Simulation summary

| crystal | space group | case | functional | result |
|---|---|---|---|---|
| GeSiC2 | P-6m2 | Al_Ge center, substituted fraction x = 1/9 | r2SCAN+D3(BJ) | lattice constant a 3.141 Å; lattice constant c 6.953 Å; mean distance from the doped site to its 3 nearest neighbours 1.892 Å; change in volume per atom -1.042 % |
| Pd3Ni4Ge4Si | Fmm2 | Co substituting for Pd (site 1 of 2), 1 in 6 | r²SCAN | lattice constant a 7.406 Å; lattice constant b 7.407 Å; lattice constant c 11.82 Å; mean distance from the doped site to its 9 nearest neighbours 2.632 Å; change in volume per atom -1.650 % |
| beta-TaNO | P2_1/c | C_N center, substituted fraction x = 1/8 | PBEsol | lattice constant a 4.968 Å; lattice constant b 5.059 Å; lattice constant c 5.163 Å; mean distance from the doped site to its 4 nearest neighbours 2.133 Å; change in volume per atom 0.596 % |
| Pb4S2SeTe | R3m | Br_Se center, substituted fraction x = 1/4 | PBE | lattice constant a 4.398 Å; lattice constant c 43.12 Å; mean distance from the doped site to its 6 nearest neighbours 3.246 Å; change in volume per atom 1.096 % |